| Crystal | System | Method | Remark | Result |
|---|---|---|---|---|
| Mo(CH$_{2}$CHCH$_{2}$)/Mo(111) | - | rev-vdW-DF2 | this method missed its lab check | formation energy E$_{f}$ with respect to solid molybdenum and gaseous CH$_{4}$ and H$_{2}$ 1.51 eV |
| interstitial O$_{2}$ molecule in amorphous In-Ga-Zn oxide (In:Ga:Zn = 1:2:1) | at a site beside a void where it rests at charge 0 as a triplet O2 molecule, with O bonded to no metal, and O bonded to no metal, Fermi level at the conduction band minimum, against O2 gas | r²SCAN | a learned potential made the glass; not checked against measurements, and a related check on crystals missed; without dispersion; one site in one model; in a larger cell the conduction band may take its electrons | defect formation energy E^f[X^q] for q = -2 -0.25 eV |
| F on O's site in amorphous In-Ga oxide (In:Ga = 1:2) | at an O site originally bonded to Ga at 1.82 Å, In at 2.10 Å, In at 2.21 Å, Fermi level at the conduction band minimum, against ½F2 and ½O2 | HISS | a learned potential made the glass; not checked against measurements; one site in one model | defect formation energy E^f[X^q] for q = +1 -0.47 eV |
| Ru(cyclo[C(CH(CH3)2)CHCHC(CH2)CHCH]) adsorbed on Ru(0001) | - | optB88-vdW//rev-vdW-DF2 | the same calculation in rev-vdW-DF2 missed its lab check | formation energy E$_{f}$ with respect to solid ruthenium and gaseous CH$_{4}$ and H$_{2}$ 7.71 eV |
| Al(acac) adsorbed on Ir(111) | acac: acetylacetonate | RPBE//rev-vdW-DF2 | the same calculation in rev-vdW-DF2 missed its lab check | formation energy ΔE$_{f}$ with respect to solid aluminum and gaseous CH$_{4}$, H$_{2}$O and H$_{2}$ 3.30 eV |
| CCHCHC(CH)CHC/Rh(111) | - | RPBE//rev-vdW-DF2 | the same calculation in rev-vdW-DF2 missed its lab check | formation energy relative to CH$_{4}$(g) and H$_{2}$(g) 9.65 eV |
| CH$_{2}$NCH$_{2}$CH$_{2}$N on Al/Ni-terminated NiAl(110) | - | rev-vdW-DF2 | this method missed its lab check | formation energy relative to CH$_{4}$(g), NH$_{3}$(g) and H$_{2}$(g) 3.15 eV |
| ScBr(ads) on (Al,Sc)-terminated Al$_{3}$Sc(111) with N preadsorbed at 12.1 nm⁻² | 1.16 nm² cell | optB88-vdW//rev-vdW-DF2 | the same calculation in rev-vdW-DF2 missed its lab check on clean surfaces; the surface itself rearranges; the layer rearranges into a higher form than its reference, and a lower one may exist; the layer has a lower arrangement that the search missed; may include a further rebuilding of the surface | formation energy E$_{f}$ with respect to solid scandium and gaseous HBr and H$_{2}$ -4.96 eV; adsorption energy difference from the bare surface (positive if weaker) -2.52 eV |
| O-site N dopant in amorphous InGaZnO (In/Ga/Zn = 3/1/1) | at an O site originally bonded to In at 2.09 Å, In at 2.12 Å, In at 2.15 Å, Fermi level at the conduction band minimum, against ½N2 and ½O2 | HSE06 (relaxed in HSE06) | a learned potential made the glass; not checked against measurements, and a related check on crystals missed; one site in one model | defect formation energy E^f[X^q] for q = +1 5.31 eV; defect formation energy E^f[X^q] for q = 0 4.55 eV; defect formation energy E^f[X^q] for q = -1 4.47 eV |
| PO adsorbate on PtSi(011) with Si termination, indexed with axes b < a < c | - | rev-vdW-DF2 | this method missed its lab check | formation energy relative to H$_{2}$O(g), PH$_{3}$(g) and H$_{2}$(g) -1.26 eV |
| N on O's site in amorphous In-Ga-Zn oxide (In:Ga:Zn = 1:1:2) | at an O site originally bonded to Zn at 1.94 Å, Zn at 2.00 Å, In at 2.12 Å, Ga at 2.14 Å, Fermi level at the conduction band minimum, against ½N2 and ½O2 | HISS | a learned potential made the glass; not checked against measurements, and a related check on crystals missed; one site in one model | defect formation energy E^f[X^q] for q = +1 6.69 eV; defect formation energy E^f[X^q] for q = -1 3.20 eV |
| C2 adsorbed on Si-terminated CoSi2(111) precovered with 8.1 O per nm² | 1.12 nm² cell | optB88-vdW//rev-vdW-DF2 | the same calculation in rev-vdW-DF2 missed its lab check on clean surfaces; the surface itself rearranges; the layer rearranges into a lower form than its reference; an adsorbed state may be short-lived; the layer has a lower arrangement that the search missed; the search may have missed a lower arrangement of the layer; may include a further rebuilding of the surface | formation energy relative to CH$_{4}$(g) and H$_{2}$(g) 3.69 eV; adsorption energy difference from the bare surface (positive if weaker) -0.36 eV |
| amorphous InGaZnO$_{4}$ with one O atom replaced by F | at an O site originally bonded to Ga at 1.89 Å, Ga at 1.89 Å, In at 2.20 Å, Fermi level at the conduction band minimum, against ½F2 and ½O2 | HSE | a learned potential made the glass; not checked against measurements; one site in one model | defect formation energy E^f[X^q] for q = +1 -0.82 eV; defect formation energy E^f[X^q] for q = -1 0.54 eV |
| one added water molecule (whole or as two hydroxyls) in amorphous In-Ga-Zn oxide (In:Ga:Zn = 1:3:2) | at a site beside a void where it rests at charge 0 as two hydroxyls, with O bonded to Ga at 1.94 Å, In at 2.32 Å, and O bonded to Ga at 1.89 Å, In at 2.17 Å, Fermi level at the conduction band minimum, against water vapour | HSE | a learned potential made the glass; not checked against measurements, and a related check on crystals missed; without dispersion; one site in one model | defect formation energy E^f[X^q] for q = 0 -0.44 eV |
| SiH$_{2}$I/MoSi$_{2}$(112) adsorption system (tetragonal phase, Si-terminated, 16.9 Si/nm² preadsorbed) | 1.24 nm² cell | RPBE//rev-vdW-DF2 | the same calculation in rev-vdW-DF2 missed its lab check on clean surfaces; the surface itself rearranges; the layer rearranges into a lower form than its reference; the layer has a lower arrangement that the search missed | formation energy relative to SiH$_{4}$(g), HI(g) and H$_{2}$(g) -1.16 eV; adsorption energy difference from the bare surface (positive if weaker) -0.04 eV |
| SiN on Ni/Si-terminated NiSi(111) | - | optB88-vdW//rev-vdW-DF2 | the same calculation in rev-vdW-DF2 missed its lab check | formation energy relative to NH$_{3}$(g), SiH$_{4}$(g) and H$_{2}$(g) -0.15 eV |
| O vacancy near the HfO$_{2}$/SiO$_{2}$/Si$_{0.75}$Ge$_{0.25}$(001) interface (Si$_{0.75}$Ge$_{0.25}$ strained to Si) | 2.2 Å into the amorphous SiO2 from interface 1, the upper (001) face of Si0.75Ge0.25 against SiO2, at a site bonded to 2 Si, Fermi level at the VBM of Si0.75Ge0.25, against O2 molecules | HISS | one site in one model; not converged with the cell's size; not checked against measurements | E^f (q = +2) 7.99 eV; E^f (q = +1) 6.98 eV |
| CCCC adspecies on the Si termination of Mo$_{3}$Si(110) | - | r2SCAN+rVV10//rev-vdW-DF2 | the same calculation in rev-vdW-DF2 missed its lab check | formation energy relative to CH$_{4}$(g) and H$_{2}$(g) 7.74 eV |
| F_i defect in amorphous In-Ga-Zn oxide, cation ratio In:Ga:Zn = 2:3:1 | at a site where it rests at charge -1 as a fluoride ion, with F bonded to In at 2.22 Å, In at 2.29 Å, Fermi level at the conduction band minimum, against ½F2 | DD-PBE0 | a learned potential made the glass; not checked against measurements; one site in one model | defect formation energy E^f[X^q] for q = -1 -4.03 eV |
| O-site F dopant in amorphous InGaZnO (In/Ga/Zn = 4/2/3) | at an O site originally bonded to Ga at 1.83 Å, Zn at 2.03 Å, In at 2.18 Å, Fermi level at the conduction band minimum, against ½F2 and ½O2 | HSE | a learned potential made the glass; not checked against measurements; one site in one model | defect formation energy E^f[X^q] for q = +1 -1.12 eV; defect formation energy E^f[X^q] for q = -1 1.08 eV |
| amorphous indium gallium oxide (In:Ga = 3:1 in atomic ratio) with interstitial chlorine | at a site where it rests at charge -1 as a chloride ion, with Cl bonded to In at 2.54 Å, In at 2.60 Å, Ga at 2.61 Å, In at 2.91 Å, In at 2.96 Å, Fermi level at the conduction band minimum, against ½Cl2 | HSE06 (relaxed in HSE06) | a learned potential made the glass; not checked against measurements; one site in one model | defect formation energy E^f[X^q] for q = -1 0.05 eV |
| single Cu adatom on the fcc Cu (111) surface | in a larger cell of 150 sites, ideal cut | GGA-PBEsol | not checked against measurements | ΔE$_{f}$ (bulk reference) 0.95 eV |